Compound & Symmetry & Method & Heat of formation [eV/atom] \\
\hline
Ce₄CuPt₃In₂ & Amm2 & r²SCAN & -0.90 \\